First-principles data

## TlNbOBr₄ in C2, +5.4% shear strain between [010] and [100]
SCAN0 results
calculated smallest valence-to-conduction band gap at the same k-point: 3.064 eV

## Pt₂NiAl₃ in R3m, +0.5% biaxial strain in the (11-20) plane
SevenNet-l3i5 (machine-learned potential) results
remark: without LO-TO splitting
highest Γ-point phonon frequency: 294 cm-1

## KNaTl₂Br₄ in P2/m
hybrid DFT (HSE06) results
calculated band-gap energy: 3.89 eV

## CdAl2SeTe3 in P1
hybrid DFT (HSE06) results
me*: 0.20 m₀

## Sc3BrCl2I6 in Cm
PET-OMat-S+D3(BJ) (machine-learned potential) results
highest zone-center phonon frequency of the computed cell: 420.2 cm-1
mixing enthalpy with respect to Cm ScBrI₂ and Cm ScClI₂: 0.061 meV atom⁻¹

## LaInO₃ in P6₃/mmc, -1% uniaxial strain along [11-20]
DFT (LDA) results
energy difference ΔE with respect to the unstrained lattice: 0.709 meV atom⁻¹
σ_uniaxial (tensile > 0): -1.419 GPa

## Ni3In2Se2 in R-3m
PET-OMAD-S (machine-learned potential) results
lowest optical phonon frequency at Γ (imaginary shown as negative): 78.14 cm-1

## CaIn₂SnO₆ in R3, +1.5% biaxial strain in the (10-10) plane, other dimensions held
DFT (r2SCAN) results
static relative permittivity: 12.1

## stannite-type CuMn₂InSe₄ in I-42m
MACE-MPA-0+D3(BJ) (machine-learned potential) results
mean atomic volume: 24.4 Å^3/atom

## Ni2PtPd in P4/mmm
DFT (r2SCAN) results
density: 13.37 g/cm³
average nearest-neighbor distance: 2.610 angstrom
a-axis lattice constant: 3.829 angstrom
lattice parameter c: 3.548 angstrom
⟨d⟩ from the Ni site to its 12 NNs: 2.643 angstrom

## Cu₂MnZrO₄ in Amm2
hybrid DFT (HSE06) results
mean atomic volume: 13.2 Å^3/atom

## Sn₃NO₄F₃ in R3
HISS results
lowest optical phonon frequency at Γ (imaginary shown as negative): 42.93 cm-1